DFT results

Q: What does DFT-r2SCAN give for In3Ga4P6As [R3m]?
A: The mean electron mass is 0.11 electron masses.

Q: What does DFT-PBEsol give for KAlSi [P-6m2] (remark: doubtful: the gap is so narrow that the bands may be inverted)?
A: The mean electron mass is 0.30 electron masses.

Q: What does HSE06+D3(BJ) give for Mo3S5Se [P3m1] (remark: doubtful)?
A: The mean electron mass is 0.58 electron masses.

Task: estimate the DFT (LDA) result for Zn2BaP2 [P-3m1] (cell parameters taken from SrZn2P2) (remark: doubtful: the gap is so narrow that the bands may be inverted).
Answer: mean electron mass 0.26 electron masses

Task: estimate the DFT-r2SCAN result for ZrCaO3 [R3c].
Answer: mean electron mass 1.95 electron masses

Q: What does DFT-r2SCAN give for GaBiTe2 [R-3m]?
A: The mean electron mass is 0.17 electron masses.

Q: What does TASK give for BaGeTe2 [R-3m]?
A: The mean electron mass is 0.26 electron masses.

Q: What does DFT-HSE06 give for CdNaCsO2 [C2/m]?
A: The mean electron mass is 0.32 electron masses.

Q: What does MGGAC give for Al2Ca2S2Se3 [P-3m1]?
A: The mean electron mass is 0.28 electron masses.

Q: What does DFT-PBEsol give for Zn5CdMgO7 [R3m]?
A: The mean electron mass is 0.13 electron masses.

Q: What does DFT-r2SCAN give for CuKS [Pnma]?
A: The mean electron mass is 0.52 electron masses.

Task: estimate the DFT-PBEsol result for CdCaBaS3 [Cmcm].
Answer: mean electron mass 0.56 electron masses

Q: What does DFT-PBEsol give for HfCa2OS3 [Immm]?
A: The mean electron mass is 0.42 electron masses.

Task: estimate the PBEsol+D3(BJ) result for ordered Mg0.5Cd0.25Zn0.25Te [R3m].
Answer: mean electron mass 0.12 electron masses

Task: estimate the BLYP result for SnZr2Ba3O9 [P-3m1].
Answer: mean electron mass 0.82 electron masses

Q: What does TASK give for CrGe2 [P6222] (remark: doubtful)?
A: The mean electron mass is 1.20 electron masses.

Q: What does r2SCAN+D4 give for InSbSe3 [Cmc21]?
A: The mean electron mass is 0.29 electron masses.

Q: What does DFT-r2SCAN give for AgBa2As [R-3m]?
A: The mean electron mass is 0.34 electron masses.

Q: What does OFR2 give for CdPbSSe [R3m]?
A: The mean electron mass is 0.22 electron masses.

Q: What does SCAN+rVV10 give for In3P2As [I-4m2]?
A: The mean electron mass is 0.04 electron masses.

Task: estimate the r2SCAN+rVV10 result for Mg2CaP2 [P-3m1].
Answer: mean electron mass 0.41 electron masses

Task: estimate the DFT-r2SCAN result for SrMg2SbBi [P3m1].
Answer: mean electron mass 0.31 electron masses

Task: estimate the DFT-r2SCAN result for ordered Sr1.5Ca0.5Si0.5Ge0.5O4 [C2].
Answer: mean electron mass 0.43 electron masses

Task: estimate the r2SCAN+D3(BJ)-ATM result for Ag2ScNaCl6 [R3] (remark: doubtful).
Answer: mean electron mass 3.01 electron masses

Task: estimate the DFT-HSE06 result for half-Heusler SnIrNb.
Answer: mean electron mass 0.26 electron masses

Q: What does DFT-r2SCAN give for ordered Mg0.2Hg0.2Zn0.6S [R3m]?
A: The mean electron mass is 0.20 electron masses.

Q: What does DFT (LDA) give for AgLiBeGeS4 [I-4]?
A: The mean electron mass is 0.43 electron masses.

Q: What does DFT-HSE06 give for Cd2HgIn3Sb3S3 [Cm] (remark: doubtful: the gap is so narrow that the bands may be inverted)?
A: The mean electron mass is 0.06 electron masses.

Q: What does r2SCAN+rVV10 give for B2Al2P3As [P3m1]?
A: The mean electron mass is 0.28 electron masses.

Task: estimate the DFT (LDA) result for In3PO7 [R3m].
Answer: mean electron mass 0.28 electron masses

Q: What does DFT-PBEsol give for TiLi2TeO6 [Fm-3m]?
A: The mean electron mass is 0.44 electron masses.

Task: estimate the AM05 result for SrMgAlNbO6 [F-43m].
Answer: mean electron mass 0.39 electron masses